Calculated properties

a learned potential, harmonic, on a structure that the potential relaxed and DFT didn't predicts that PPdS<sub>4</sub>Tl (space group P4<sub>2</sub>/mcm) (element: Tl) has a lowest optical phonon at Γ (negative if imaginary) by a learned potential of 25 cm⁻¹, a highest phonon at Γ without the LO shift by a learned potential of 622 cm⁻¹, a lowest phonon among the waves that double the cell (negative if imaginary) by a learned potential of -11 cm⁻¹ and a top of the phonon spectrum by a learned potential of 625 cm⁻¹.